First-principles data

At the r2SCAN meta-GGA level, InAu2Ac (Fm-3m) shows a mass density of 12.13 g/cm^3, an energy above the convex hull of competing phases of 87 meV/atom, a cohesive energy Ec of 3.90 eV atom⁻¹ and a DOS(EF) of 0.51 per eV per atom. According to r2SCAN meta-GGA, Ti3ZnN2 (P63/mmc) has a mass density of 5.53 g/cm^3, an energy above the convex hull of competing phases of 43 meV/atom, a cohesive energy Ec of 5.59 eV atom⁻¹ and a DOS(EF) of 0.38 per eV per atom. According to r2SCAN meta-GGA, GaAg2Ho (Fm-3m) has a mass density of 9.73 g/cm^3, an energy above the convex hull of competing phases of 95 meV/atom and a DOS(EF) of 0.31 per eV per atom. According to GGA-PBEsol, NiTiSiH (P-6m2) has a mass density of 5.40 g/cm^3 and a DOS(EF) of 0.42 per eV per atom. According to r2SCAN+rVV10, MgYS2 (R-3m) has a mass density of 3.82 g/cm^3, an energy above the convex hull of competing phases of 105 meV/atom, a cohesive energy Ec of 4.98 eV atom⁻¹ and a DOS(EF) of 0.34 per eV per atom. At the r2SCAN meta-GGA level, CaMg2Ag4 (I4/mmm) shows a mass density of 6.08 g/cm^3, an energy above the convex hull of competing phases of 15 meV/atom, a cohesive energy Ec of 2.65 eV atom⁻¹ and a DOS(EF) of 0.37 per eV per atom. According to r2SCAN meta-GGA, NbZr3N4 (R-3m) has a mass density of 7.50 g/cm^3 and a DOS(EF) of 0.385 per eV per atom. According to r2SCAN+rVV10, KRbP3 (Fmmm) has a mass density of 2.43 g/cm^3, an energy above the convex hull of competing phases of 0 meV/atom and a cohesive energy Ec of 3.04 eV atom⁻¹. At the r2SCAN+rVV10 level, Pd2Ca3H7 (I4/mmm) shows a mass density of 4.13 g/cm^3, an energy above the convex hull of competing phases of 8 meV/atom, a cohesive energy Ec of 3.28 eV atom⁻¹ and a DOS(EF) of 0.10 per eV per atom. According to r2SCAN+rVV10, AgSb2Se3Cl (C2/m) has a mass density of 5.67 g/cm^3, an energy above the convex hull of competing phases of 21 meV/atom and a cohesive energy Ec of 2.99 eV atom⁻¹. According to r2SCAN meta-GGA, Cs3BaSbTe (P3m1) has a mass density of 4.54 g/cm^3, an energy above the convex hull of competing phases of 57 meV/atom and a cohesive energy Ec of 2.55 eV atom⁻¹. At the r2SCAN+rVV10 level, ZrTaTe6 (Pm) shows a mass density of 7.62 g/cm^3, an energy above the convex hull of competing phases of 26 meV/atom, a cohesive energy Ec of 4.23 eV atom⁻¹ and a DOS(EF) of 0.25 per eV per atom. At the optB86b-vdW level, InRb2BrCl2 (I4/mmm) shows a mass density of 3.41 g/cm^3 and an energy above the convex hull of competing phases of 20 meV/atom. At the r2SCAN meta-GGA level, In3CuPb2S7 (P1) (NSP calculation) shows a mass density of 6.00 g/cm^3 and a cohesive energy Ec of 3.52 eV atom⁻¹. According to r2SCAN meta-GGA, Tl3RhSr (Pm-3m) has a mass density of 9.22 g/cm^3, a cohesive energy Ec of 2.86 eV atom⁻¹ and a DOS(EF) of 0.698 per eV per atom. According to r2SCAN meta-GGA, ZnH4P2O4 (Pmma) has a mass density of 2.54 g/cm^3, an energy above the convex hull of competing phases of 41 meV/atom and a cohesive energy Ec of 3.85 eV atom⁻¹. According to r2SCAN+rVV10, RhKCs2Cl6 (Fm-3m) has a mass density of 3.53 g/cm^3, an energy above the convex hull of competing phases of -2 meV/atom and a cohesive energy Ec of 3.44 eV atom⁻¹. At the DFT-LDA level, YIrC (P4/mmm) shows a mass density of 10.25 g/cm^3 and a DOS(EF) of 0.39 per eV per atom. At the r2SCAN meta-GGA level, PtLaN (P4/mmm) shows a mass density of 10.55 g/cm^3, a cohesive energy Ec of 5.86 eV atom⁻¹ and a DOS(EF) of 0.46 per eV per atom. According to r2SCAN meta-GGA, vacancy-ordered double perovskite PdK2Br6 has a mass density of 4.00 g/cm^3, an energy above the convex hull of competing phases of -57 meV/atom and a cohesive energy Ec of 2.65 eV atom⁻¹. According to r2SCAN+rVV10, NdPrSb2 (R-3m) has a mass density of 6.69 g/cm^3, an energy above the convex hull of competing phases of 0 meV/atom and a DOS(EF) of 0.12 per eV per atom. According to r2SCAN meta-GGA, RhSbAs (P21/c) has a mass density of 8.38 g/cm^3, a cohesive energy Ec of 4.10 eV atom⁻¹ and a DOS(EF) of 0.058 per eV per atom. Experimentally, RhSbAs (P21/c) has a density of 8.55 g/cm³ (arsenopyrite, 298 K). At the r2SCAN meta-GGA level, CaZnSbH (P4/nmm) shows a mass density of 4.90 g/cm^3 and an energy above the convex hull of competing phases of 51 meV/atom. According to r2SCAN+D4, Cd(OH)2 (P-3m1) has a mass density of 4.97 g/cm^3 and an energy above the convex hull of competing phases of -24 meV/atom. Experiment gives it a density of 4.79 g/cm³ (given as specific gravity).